LiNiO4P (Pnma) was studied in vdW-DF3-opt2 (remark: in its own antiferromagnetic order), where its magnetic moment equals 0.0 μB per atom.
Within SCAN, braunite Mn7O12Si is found to have a magnetic moment of 1.4 μB per atom.
Within rVV10, hausmannite (Mn3O4) (remark: in its own antiferromagnetic order) is found to have a magnetic moment of 0.0 μB per atom. In experiments on it, the saturation moment per atom is 0.267 μB (in a field of 10 kOe).
Within DFT (PBE), inverse spinel NiFe2O4 (Imma) is found to have a magnetic moment of 0.3 μB per atom. In experiments on NiFe2O4 (inverse spinel, Fd-3m), the saturation moment per atom is 0.329 μB (0 K).
CuFeS2 (I-42d) was studied in r2SCAN+D3 (remark: D3 may have made this false; in its own antiferromagnetic order), where its magnetic moment equals 0.0 μB per atom.
Within rVV10, ZrAu2 (I4/mmm) is found to have a magnetic moment of 0.1 μB per atom.
Within DFT-LDA, L12 AlNi3 is found to have a magnetic moment of 0.1 μB per atom. In experiments on it, the saturation moment per atom is 0.0575 μB (L12).
FeGeH6O6 (P1) was studied in rev-vdW-DF2, where its magnetic moment equals 0.1 μB per atom.
Heusler Co2GaV was studied in optB88-vdW, where its magnetic moment equals 0.5 μB per atom. When it is measured, the saturation moment per atom is 0.48 μB (L2_1 Heusler).
rhombohedral Sm was studied in r2SCAN+rVV10 (remark: in its own antiferromagnetic order; 4f moments left out), where its magnetic moment equals 0.0 μB per atom.
Within revTPSS, MnO3Ti-I (remark: in its own antiferromagnetic order) is found to have a magnetic moment of 0.0 μB per atom.
spinel FeCr2S4 (Fd-3m) was studied in revTPSS, where its magnetic moment equals 0.3 μB per atom. When FeCr2S4 (Fd-3m) is measured, the saturation moment per atom is 0.214 μB (spinel).
L12 FeNi3 (Pm-3m) was studied in PBE0, where its magnetic moment equals 1.5 μB per atom. In the lab, it shows a saturation moment per atom of 1.22 μB (single crystal, 300 K, atomically ordered, volume magnetization).
huebnerite MnO4W was studied in HSE06+D3 (remark: D3 may have made this false; in its own antiferromagnetic order), where its magnetic moment equals 0.0 μB per atom.
Within MS2, MoBr3 (Pmmn) (remark: in its own antiferromagnetic order) is found to have a magnetic moment of 0.0 μB per atom.
Within PBE+U, BiMn2O5 (Pbam) is found to have a magnetic moment of 0.9 μB per atom.
isoferroplatinum (FePt3) was studied in MS2 (remark: in its own antiferromagnetic order), where its magnetic moment equals 0.0 μB per atom. Measurements on FePt3 (disordered, Fm-3m) find a saturation moment per atom of 1 μB (disordered by plastic deformation, 24.9 at.% Fe).
CdCsGdSe3 (Cmcm) was studied in BEEF-vdW (remark: in its own antiferromagnetic order), where its magnetic moment equals 0.0 μB per atom.
Within OFR2, L12-ordered IrMn3 is found to have a magnetic moment of 0.4 μB per atom.
MnAl2O4 spinel (Fd-3m) was studied in LAK (remark: in its own antiferromagnetic order), where its magnetic moment equals 0.0 μB per atom.
Ce7Ni3 (P6_3mc) was studied in rev-vdW-DF2, where its magnetic moment equals 0.0 μB per atom.
Pb3Sc5 (P6_3/mcm) was studied in LAK, where its magnetic moment equals 0.0 μB per atom.
CoPS3 (C2/m) was studied in RPBE (remark: it relaxed far from the starting structure; in its own antiferromagnetic order), where its magnetic moment equals 0.0 μB per atom.
AsCV2 MAX phase was studied in r2SCAN meta-GGA, where its magnetic moment equals 0.0 μB per atom.